Calculated properties

DFT-r2SCAN run on NbCoAs (Pnma), (001) surface, ending in Co over As finished: surface energy per unit area = 2.00 J/m²
r2SCAN+rVV10 run on Cd3Se2S (Cc), (010) surface, ending in Cd2SeS over Cd2Se2 finished: surface energy per unit area = 0.52 J/m²
DFT-r2SCAN run on Cu2MnTi3S8 (0001) surface (R-3m, no. 166), top layer half a layer of Mn, then Cu finished: surface energy per unit area = 0.58 J/m²
DFT-r2SCAN run on BaMg2OsH8 (001) surface (P42/mmc, no. 131), top layer half a layer of BaH2, then H finished: surface energy per unit area = 0.60 J/m²
DFT-r2SCAN run on Rh2Al9 (P21/c), (111) surface, ending in Al over Al and 2 Al finished: surface energy per unit area = 1.26 J/m²
DFT-r2SCAN run on Sr2HoRuO6 (010) surface (P21/c, no. 14), top layer O, then O and Sr finished: surface energy per unit area = 1.36 J/m²
DFT-r2SCAN run on Bi2Si3O9 (10-10) surface (P63/m, no. 176), top layer 2 O, then Bi2O2, Si, O, Si, O and 2 O finished: surface energy per unit area = 0.94 J/m²
DFT-r2SCAN run on Ba6Ga5O (0001) surface (R-3c, no. 167), top layer half a layer of O, then Ga finished: surface energy per unit area = 0.53 J/m²
r2SCAN+rVV10 run on Ba2TeSe (R-3m), (10-11) surface, ending in half a plane of Se over Ba finished: surface energy per unit area = 0.72 J/m²
DFT-r2SCAN run on BiZn2VO6 (010) surface (P-1, no. 2), top layer O, then ZnO finished: surface energy per unit area = 0.73 J/m²
DFT-r2SCAN run on In6SbO12 (14-50) surface (R-3, no. 148), top layer 2 O, then In6SbO8 finished: surface energy per unit area = 1.25 J/m²
DFT-r2SCAN run on CaBi2O6 (101) surface (P42/mnm, no. 136), top layer half a layer of O, then half a layer of Ca, half a layer of O and BiO finished: surface energy per unit area = 1.03 J/m²
DFT-r2SCAN run on Sr4Cu2Fe3O8Se2 (I4/mmm), (001) surface, ending in half a plane of Cu over Se finished: surface energy per unit area = 0.93 J/m²
DFT-r2SCAN run on YCrS3 (100) surface (Pnma, no. 62), top layer 2 S, then Y finished: surface energy per unit area = 0.89 J/m²
DFT-r2SCAN run on IrP2 (100) surface (P21/c, no. 14), top layer P, then Ir finished: surface energy per unit area = 1.39 J/m²
DFT-r2SCAN run on epsilon-NiIn (10-11) surface, top layer half a layer of Ni, then In finished: surface energy per unit area = 1.44 J/m²
DFT-r2SCAN run on YNb6Sn6 (10-11) surface (P6/mmm, no. 191), top layer 2 Sn, then 3 Nb finished: surface energy per unit area = 1.59 J/m²
DFT-r2SCAN run on Y2Rh3Ge (01-12) surface (R-3m, no. 166), top layer half a layer of RhGe, then Y finished: surface energy per unit area = 1.56 J/m²
DFT-r2SCAN run on Hf4ZrC4 (001) surface (I4/m, no. 87), top layer Hf4ZrC4, then Hf4ZrC4 finished: surface energy per unit area = 1.86 J/m²
DFT-r2SCAN run on PuOF (P4/nmm), (101) surface, ending in OF over Pu finished: surface energy per unit area = 0.75 J/m²
r2SCAN+rVV10 run on La3Au3Sb4 (I-43d), (100) surface, ending in half a plane of La2Au2 over 2 Sb finished: surface energy per unit area = 1.24 J/m²
DFT-r2SCAN run on Ba3Al5 (10-11) surface (P63/mmc, no. 194), top layer half a layer of Ba, then Ba and Al finished: surface energy per unit area = 0.73 J/m²
DFT-r2SCAN run on CaCuAs (0001) surface (P63/mmc, no. 194), top layer half a layer of Ca, then CuAs (remark: The ionisation energy lies outside the usual range, so it may be wrong) finished: surface energy per unit area = 1.11 J/m²
DFT-r2SCAN run on Y4Zr3O12 (031) surface (P-1, no. 2), top layer ZrO2, then Y4ZrO8 finished: surface energy per unit area = 1.44 J/m²